First-principles data

Calculations on WMn<sub>2</sub>AlB<sub>4</sub> (Pmmm) (at the lattice parameters of CrMn<sub>2</sub>AlB<sub>4</sub>) with LDA yield an average DOS within approximately ±0.2 eV of the Fermi level of 0.607 states/eV per atom, a spin polarization ratio near the Fermi energy of 37.71 % and a highest spin magnetic moment among all atomic sites of 0.592 μ_B.
With vdW-DF, we obtain for SrNiMnGe2 (I-4m2) (on the lattice of SrPdMnGe2) an average DOS within approximately ±0.2 eV of the Fermi level of 0.552 states/eV per atom, a spin polarization ratio near the Fermi energy of 14.82 % and a highest spin magnetic moment among all atomic sites of 2.999 μ_B.
With rev-vdW-DF2, we obtain for PdBi (Pmma) an average DOS within approximately ±0.2 eV of the Fermi level of 0.559 states/eV per atom.
With r²SCAN, we obtain for Y<sub>4</sub>Si<sub>5</sub>Ge (C2/m) (ε_[001] = -1%, uniaxial) an average DOS within approximately ±0.2 eV of the Fermi level of 0.247 states/eV per atom, a strain energy per atom of 0.658 meV per atom and a σ<sub>uniaxial</sub> (tensile > 0) of -1.270 GPa.
Calculations on W (I4/mmm) with WC yield an average DOS within approximately ±0.2 eV of the Fermi level of 0.736 states/eV per atom and an average band velocity magnitude at E<sub>F</sub> of 6.961 10⁵ m/s.
With AM05, we obtain for TiMo<sub>2</sub> (Fd-3m) an average DOS within approximately ±0.2 eV of the Fermi level of 0.572 states/eV per atom.
With vdW-DF-cx, we obtain for NbTi2SSe5 (P3m1) (+2% biaxial strain in the (0001) plane) an average DOS within approximately ±0.2 eV of the Fermi level of 0.483 states/eV per atom.
Calculations on Au<sub>2</sub>Pb<sub>3</sub> (P6<sub>3</sub>/mmc) (+1% biaxial strain in (0001), no Poisson relaxation) with GGA-PBEsol yield an average DOS within approximately ±0.2 eV of the Fermi level of 0.508 states/eV per atom, a strain energy per atom of 2.265 meV per atom and an average in-plane stress (tensile positive) of 1.328 GPa.
Calculations on Pt<sub>2</sub>Cu<sub>3</sub>Au<sub>3</sub> (Pm) (Pm configuration, 43% heteroatomic pairs) with LDA yield an average DOS within approximately ±0.2 eV of the Fermi level of 0.401 states/eV per atom.
With MS-PBEl, we obtain for SrAu<sub>2</sub>Ga<sub>2</sub> (P4/nmm) (at p = 2 GPa) an average DOS within approximately ±0.2 eV of the Fermi level of 0.418 states/eV per atom.
With revTPSS, we obtain for In<sub>4</sub>Cd<sub>3</sub> (R-3m) (at p = 4.5 GPa) (remark: doubtful) an average DOS within approximately ±0.2 eV of the Fermi level of 0.399 states/eV per atom.
With HSE, we obtain for ThCuPO (P4/nmm) (+1% biaxial strain in the (110) plane) an average DOS within approximately ±0.2 eV of the Fermi level of 0.021 states/eV per atom.
Calculations on Ca2MgGeN (P4/mmm) with r2SCAN+SOC yield an average DOS within approximately ±0.2 eV of the Fermi level of 0.410 states/eV per atom.
With MS2, we obtain for orthorhombic FeB<sub>4</sub> (ε_[010] = +3%, uniaxial) an average DOS within approximately ±0.2 eV of the Fermi level of 0.283 states/eV per atom.
With TASK, we obtain for Mn<sub>3</sub>CoNi<sub>4</sub> (P4/mmm) (+3% biaxial strain in (001), no Poisson relaxation) an average DOS within approximately ±0.2 eV of the Fermi level of 0.520 states/eV per atom, a spin polarization ratio near the Fermi energy of -48.89 % and a highest spin magnetic moment among all atomic sites of 3.777 μ_B.
Calculations on InS (Fm-3m) (at p = 1.5 GPa) with HSE12s yield an average DOS within approximately ±0.2 eV of the Fermi level of 0.422 states/eV per atom and an average band velocity magnitude at E<sub>F</sub> of 8.839 10⁵ m/s.